{"compound": "Zn5Ni4Pt", "space_group": "C2/m, #12", "system": "[100] axis strained uniaxially by -3%", "method": "GGA-PBEsol", "remark": "doubtful", "total DOS at the Fermi energy [states/eV per atom]": 0.259}